compound & system & functional & remark & work function [eV] \\
\hline
Rh5CoAl4 & (110) film, about 8 Å thick, with Ni for the outermost Al & r2SCAN & doubtful & 4.89 \\